First-principles data

At the MS2 level, Sr2Sc2O5 (P4/mmm, tetragonal) (lattice parameters set to Sr2Lu2O5 values) (remark: doubtful) shows a harmonic average of the effective mass of holes over crystal directions of 1.247 m_e.
At the r2SCAN+D3(BJ) level, C4H5N3O2 (P1, triclinic) (under uniaxial strain of -1.5% in the [100] direction) shows a harmonic average of the effective mass of holes over crystal directions of 1.703 m_e, an energy difference ΔE with respect to the unstrained lattice of -0.010 meV/atom and a longitudinal stress in uniaxial tension (+) or compression (−) of 0.011 GPa.
At the r2SCAN+rVV10 level, MnAt2 (C2/m, monoclinic) shows a harmonic average of the effective mass of holes over crystal directions of 0.569 m_e and a maximum atom-resolved spin moment of 4.634 Bohr magnetons.
At the PBEsol level, SrCu2GeO4 (P3221) shows a harmonic average of the effective mass of holes over crystal directions of 0.923 m_e and a median of the energy distribution of optical transitions of 5.431 eV.
At the LDA level, CO2 (R-3c, rhombohedral) (under an applied pressure of 0.5 GPa) shows a harmonic average of the effective mass of holes over crystal directions of 4.685 m_e.
According to rVV10, C7H10Se5 (P1, triclinic) has a harmonic average of the effective mass of holes over crystal directions of 1.747 m_e, a VRH shear modulus G of 5.24 GPa, a Young's modulus (Voigt–Reuss–Hill average) of 13.90 GPa and a polycrystalline Poisson's ratio ν (Hill average) of 0.327.
According to r2SCAN, MgPb3S2Se2 (R-3m, rhombohedral) has a harmonic average of the effective mass of holes over crystal directions of 0.214 m_e.
According to AK13, CrGaB2O6 (R-3) (+0.75% uniaxial strain along [0001]) (remark: doubtful) has a harmonic average of the effective mass of holes over crystal directions of 3.420 m_e.